- Sc6SiAs2Se3 (C2/m): r2SCAN meta-GGA electrons per atom (filled shells, As 4p) 4.1, band centre from the Fermi level (filled shells, As 4p) -3.39 eV, electrons per atom (filled shells, Se 4p) 4.8, band centre from the Fermi level (filled shells, Se 4p) -4.72 eV
- teschemacherite (NH4HCO3): r2SCAN+rVV10 shifted to the HSE06 gap refractive index at long wavelengths 1.52, electronic permittivity 2.33, refractive index at 589 nm 1.54, birefringence at long wavelengths 0.124, birefringence at 589 nm 0.129, Abbe number 75; vs lab value: refractive index 1.5358 (at 589 nm, anisotropic crystal)